Simulation summary

1. Ga2MgAs2S4 in P-3m1, #164, temperature: 300: r2SCAN+rVV10 lattice thermal conductivity in r2SCAN with dispersion forces at 300 K in the best direction 29.3 W/(m K), mean lattice thermal conductivity with one isotope of each element at 300 K by the Boltzmann equation in r2SCAN 20.16 W/(m K), share of the heat-carrying phonons' scattering that is by four-phonon collisions at 300 K by the Boltzmann equation in r2SCAN 12 %, free path beyond which half of the heat is carried at 300 K by the Boltzmann equation in r2SCAN 76.8 nm
2. NbS2Cl2 in Cc, #9, temperature: 300: r2SCAN+rVV10 lattice thermal conductivity in r2SCAN with dispersion forces at 300 K in the best direction 9.2 W/(m K), mean lattice thermal conductivity with one isotope of each element at 300 K by the Boltzmann equation in r2SCAN 5.74 W/(m K), share of the heat-carrying phonons' scattering that is by four-phonon collisions at 300 K by the Boltzmann equation in r2SCAN 6 %, free path beyond which half of the heat is carried at 300 K by the Boltzmann equation in r2SCAN 50.6 nm
3. ZrPdSe2S2 in P-3m1, #164, temperature: 300: r2SCAN+rVV10 lattice thermal conductivity in r2SCAN with dispersion forces at 300 K in the best direction 28.2 W/(m K), lattice thermal conductivity in its worst direction at 300 K by the Boltzmann equation in r2SCAN 1.14 W/(m K), ratio of the lattice thermal conductivity in r2SCAN with dispersion forces at 300 K in the best direction to that in the worst 24.9, mean lattice thermal conductivity with one isotope of each element at 300 K by the Boltzmann equation in r2SCAN 20.32 W/(m K), mean width of the phonons, as a share of their frequency, in r2SCAN with dispersion forces at 300 K 1.9 %, share of the lattice thermal conductivity that is tunnelling between modes at 300 K by the Boltzmann equation in r2SCAN 0.0 %
4. NbSe2Cl2 in P-1, #2, temperature: 300: r2SCAN+rVV10 lattice thermal conductivity in r2SCAN with dispersion forces at 300 K in the best direction 8.0 W/(m K), mean lattice thermal conductivity with one isotope of each element at 300 K by the Boltzmann equation in r2SCAN 4.69 W/(m K), share of the heat-carrying phonons' scattering that is by four-phonon collisions at 300 K by the Boltzmann equation in r2SCAN 5 %, free path beyond which half of the heat is carried at 300 K by the Boltzmann equation in r2SCAN 54.8 nm
5. Tb4O3Cl6 in P-31m, #162, temperature: 300: r2SCAN+rVV10 lattice thermal conductivity in r2SCAN with dispersion forces at 300 K in the best direction 5.2 W/(m K), mean lattice thermal conductivity with one isotope of each element at 300 K by the Boltzmann equation in r2SCAN 3.66 W/(m K), share of the heat-carrying phonons' scattering that is by four-phonon collisions at 300 K by the Boltzmann equation in r2SCAN 17 %, free path beyond which half of the heat is carried at 300 K by the Boltzmann equation in r2SCAN 21.6 nm
6. Dy4O3Cl6 in P-31m, #162, temperature: 300: r2SCAN+rVV10 lattice thermal conductivity in r2SCAN with dispersion forces at 300 K in the best direction 5.6 W/(m K), mean lattice thermal conductivity with one isotope of each element at 300 K by the Boltzmann equation in r2SCAN 3.95 W/(m K), share of the heat-carrying phonons' scattering that is by four-phonon collisions at 300 K by the Boltzmann equation in r2SCAN 16 %, free path beyond which half of the heat is carried at 300 K by the Boltzmann equation in r2SCAN 21.6 nm
7. NbSeCl in P63mc, #186, temperature: 300: r2SCAN+D4 lattice thermal conductivity in r2SCAN with dispersion forces at 300 K in the best direction 42.0 W/(m K), ratio of the lattice thermal conductivity in r2SCAN with dispersion forces at 300 K in the best direction to that in the worst 24.9, mean lattice thermal conductivity with one isotope of each element at 300 K by the Boltzmann equation in r2SCAN 30.15 W/(m K), mean width of the phonons, as a share of their frequency, in r2SCAN with dispersion forces at 300 K 0.3 %, share of the heat-carrying phonons' scattering that is by four-phonon collisions at 300 K by the Boltzmann equation in r2SCAN 3 %, free path beyond which half of the heat is carried at 300 K by the Boltzmann equation in r2SCAN 96.5 nm
8. GaLaGeI in R-3m, #166, temperature: 300: r2SCAN+D4 lattice thermal conductivity in r2SCAN with dispersion forces at 300 K in the best direction 6.2 W/(m K), lattice thermal conductivity in its worst direction at 300 K by the Boltzmann equation in r2SCAN 0.72 W/(m K), ratio of the lattice thermal conductivity in r2SCAN with dispersion forces at 300 K in the best direction to that in the worst 8.6, mean lattice thermal conductivity with one isotope of each element at 300 K by the Boltzmann equation in r2SCAN 4.42 W/(m K), mean width of the phonons, as a share of their frequency, in r2SCAN with dispersion forces at 300 K 1.2 %, share of the lattice thermal conductivity that is tunnelling between modes at 300 K by the Boltzmann equation in r2SCAN 2 %
9. ErSI in R-3m, #166, temperature: 300: r2SCAN+rVV10 lattice thermal conductivity in r2SCAN with dispersion forces at 300 K in the best direction 2.6 W/(m K), mean lattice thermal conductivity with one isotope of each element at 300 K by the Boltzmann equation in r2SCAN 1.95 W/(m K), share of the heat-carrying phonons' scattering that is by four-phonon collisions at 300 K by the Boltzmann equation in r2SCAN 8 %, free path beyond which half of the heat is carried at 300 K by the Boltzmann equation in r2SCAN 17.0 nm